First-principles data

formula  symmetry  case  functional  remark  result
C₉H₃Cl₂NO₂S  #15  at 3 gigapascals  r²SCAN+D4  doubtful  hole mass (harmonic mean over directions) 3.825 m_e
HfVO₄  #119  lattice parameters set to HfSnO₄ values  PBEsol  -  net moment 0.17 μB/atom
TlVN₂  #227  -  B3LYP  -  computed smallest direct gap 1.633 eV; shear modulus (Hill average) 30.61 GPa; Young's modulus (Hill average) 84.41 GPa; elastic constant C11 141.2 GPa; elastic constant C12 103.6 GPa; elastic constant C44 42.44 GPa
NbW₂S₆  #8  -  LDA  doubtful: the average over energy may be far from the value at the Fermi level itself, and can even change the other way  density of states within about 0.2 eV of the Fermi level 0.329 states/eV per atom
MnV₂S₂Se₂  #12  magnetic ordering: UUD  PBEsol  -  mean distance to the nearest neighbour 2.380 Å
ReW₃S₇Te  #156  -  r2SCAN  doubtful: it includes the strain energy of another functional's geometry  energy of formation -0.62 eV/atom
LiAlW₂O₈  #164  -  PBEsol0  -  computed band gap 6.86 eV
K₂AgRhCl₆  #225  -  HSE06  -  volume 25.4 Å³/atom